Computed values

1. cubic boron monoarsenide (F-43m), P incorporated on the B sublattice, charge state q = 0: PBEsol (partly with r²SCAN force constants) + T-matrix and Boltzmann transport (remark: the same calculation in r2SCAN missed its lab check; rough, as it's largely extrapolated to long waves; rough, as its electronic state depends on the k-points; the force constants are rough) lattice thermal conductivity κ_L (300 K, 1e21 defects/cm³) 25.2 W/(m K)
2. bare anatase TiO2(101) surface, ligand transfer O* + Hhfac → O-H* + hfac*, which hands hfac to a top Ti atom (originally bonded to 5 O), surface unit cell of 1.55 nm²: rev-vdW-DF2//r²SCAN+rVV10 (remark: not checked against measurements) forward activation barrier starting from the adsorbed reactant 0.04 eV, apparent activation barrier relative to the separated reactants -0.75 eV, reverse activation barrier, E_a,rev 0.11 eV, overall energy barrier (largest energy rise from any state to any later state) 0.04 eV
3. Si3H8* ⟶ SiH3SiH2SiH2* + H* at the Si-terminated (011) facet of IrSi (lattice constants b < a < c): r²SCAN+rVV10//rev-vdW-DF2 (remark: not checked against measurements; an adsorbate has partly split) surface reaction energy ΔE, each adsorbate in its own cell -2.53 eV
4. 4H-carborundum (P63mc), C self-interstitial, 4H polytype, -2 charge state, C site with 4 Si neighbors at 1.89 Å: DFT (r2SCAN) (remark: such values missed their lab check; the frozen core may make Si's shifts 10 to 20% too large) initial-state Si 2p BE shift vs. pristine bulk (one atom, 3.4 Å from defect center) -0.55 eV